Calculations on a CuScP2Se6 monolayer with the CuInP2S6 prototype structure (relaxed from a polar start, dipole pointing up) with r²SCAN+rVV10 (remark: another form is lower than the polar one) yield an in-plane lattice parameter a of 6.402 Å.

Calculations on a parallel bilayer of GaSe sliding from AbbA BccB to AbbA CaaC stacking (at +4% biaxial strain, sites lettered from the bottom, anions in capitals) with rev-vdW-DF2 (remark: not checked against measurements) yield a strained lattice constant a (fixed at the isolated layer's value at this strain) of 3.934 Å, a change in the vacuum-to-vacuum electric potential difference, top minus bottom of 25.2 mV, a switchable 2D polarization (half the absolute change in out-of-plane dipole moment per unit area) of 0.111 pC/m, a 2D elastic stiffness constant C11 of the monolayer of 53.8 N/m and a 2D elastic stiffness constant C12 of the monolayer of 7.9 N/m.

Calculations on a 3-layer stack of α-In2Se3-type Ga2Se3 (fourfold side down) in AbBcA BaAcB AbBcA stacking (sites lettered from the bottom, anions in capitals) with optB86b-vdW (remark: not checked against measurements) yield a lattice constant (fixed at the monolayer value) of 3.800 Å.

With rev-vdW-DF2, we obtain for SnSSe over HfSe2 (S, Sn and Se planes from the bottom up) under AbC AbC-to-AbC BcA sliding (sites lettered from the bottom, anions in capitals, strained to a common lattice) (remark: not checked against measurements) an in-plane lattice parameter a of 3.746 Å, a change in the vacuum-to-vacuum electric potential difference, top minus bottom of 0.7 mV and a switchable 2D polarization (half the absolute change in out-of-plane dipole moment per unit area) of 0.003 pC/m.

With rev-vdW-DF2, we obtain for parallel-aligned bilayer H-WTe2 during the sliding transition from AbA-BcB to AbA-CaC (sites lettered from the bottom, anions in capitals) (remark: not checked against measurements) a lattice constant (fixed at the monolayer value) of 3.531 Å, a change in the vacuum-to-vacuum electric potential difference, top minus bottom of 112.6 mV, a switchable 2D polarization (half the absolute change in out-of-plane dipole moment per unit area) of 0.499 pC/m, a 2D elastic stiffness constant C11 of the monolayer of 94.0 N/m and a 2D elastic stiffness constant C12 of the monolayer of 15.5 N/m.

Calculations on a parallel bilayer of GeI2 sliding from AbC AbC to AbC BcA stacking (sites lettered from the bottom, anions in capitals) with optB86b-vdW (remark: not checked against measurements) yield a lattice constant (fixed at the monolayer value) of 4.215 Å.

Calculations on 4-layer GaS with AbbA BccB CbbC AccA stacking (sites lettered from the bottom, anions in capitals) with LDA (remark: not checked against measurements) yield a lattice constant (fixed at the monolayer value) of 3.532 Å, a Δφ (electrostatic potential in vacuum, above minus below) of 0.0 mV and an out-of-plane dipole moment per unit area P_2D (positive upward) of 0.000 pC/m.

With optB86b-vdW, we obtain for WSSe bilayer undergoing AbA BcB → AbA CaC interlayer sliding, layers S-W-Se (lower) and Se-W-S (upper) counted from the bottom (at -2% biaxial strain, sites lettered from the bottom, anions in capitals) (remark: not checked against measurements) a strained lattice constant a (fixed at the isolated layer's value at this strain) of 3.167 Å, a change in the vacuum-to-vacuum electric potential difference, top minus bottom of 57.9 mV, a switchable 2D polarization (half the absolute change in out-of-plane dipole moment per unit area) of 0.256 pC/m, a 2D elastic stiffness constant C11 of the monolayer of 161.3 N/m and a 2D elastic stiffness constant C12 of the monolayer of 30.4 N/m.

Calculations on a bilayer of BiTeBr (Te-Bi-Br from the bottom) on BiTeBr (Br-Bi-Te from the bottom) sliding from AcB CbA to AcB AcB stacking (sites lettered from the bottom, anions in capitals) with r²SCAN+rVV10 (remark: not checked against measurements) yield a lattice constant (fixed at the monolayer value) of 4.276 Å, a magnitude of the electrostatic potential step across a lone BiTeBr layer on this lattice of 0.798 V, an interlayer binding energy (in AcB AcB stacking) of 15.10 meV/Å², a sliding barrier (out of AcB AcB stacking) of 26.65 meV per unit cell, a sliding barrier per area (out of AcB AcB stacking) of 1.683 meV/Å² and a sliding barrier (out of AcB CbA stacking) of 15.15 meV per unit cell.

With rev-vdW-DF2, we obtain for a bilayer of ZrSSe (Se-Zr-S from the bottom) on HfSe2 sliding from AbC AcB to AbC BaC stacking (sites lettered from the bottom, anions in capitals, strained to a common lattice) (remark: not checked against measurements) an in-plane lattice parameter a of 3.723 Å, a change in the vacuum-to-vacuum electric potential difference, top minus bottom of -177.0 mV and a switchable 2D polarization (half the absolute change in out-of-plane dipole moment per unit area) of 0.783 pC/m.

With rev-vdW-DF2, we obtain for a bilayer of GaSe-type GaInS2 (S-In-Ga-S from the bottom) on SnS2 sliding from AbC AbbA to AbC BccB stacking (sites lettered from the bottom, anions in capitals, strained to a common lattice) (remark: not checked against measurements) an in-plane lattice parameter a of 3.705 Å, a change in the vacuum-to-vacuum electric potential difference, top minus bottom of -3.8 mV, a switchable 2D polarization (half the absolute change in out-of-plane dipole moment per unit area) of 0.017 pC/m and a peak interlayer shear stress (out of AbC AbbA stacking) of 341 MPa.

With r²SCAN+rVV10, we obtain for the AbBcBbA BcCaCcB → AbBcBbA CaAbAaC interlayer slide in parallel bilayer WSi2N4 (under a vertical pressure of 4 GPa, sites lettered from the bottom, anions in capitals) (remark: not checked against measurements) a lattice constant (fixed at the monolayer value) of 2.895 Å, a change in the vacuum-to-vacuum electric potential difference, top minus bottom of -485.6 mV, a switchable 2D polarization (half the absolute change in out-of-plane dipole moment per unit area) of 2.150 pC/m, an E_barrier for interlayer sliding of 26.23 meV per unit cell, an area-normalised energy barrier to interlayer sliding of 3.614 meV Å⁻² and an interlayer shear strength of 1078 MPa.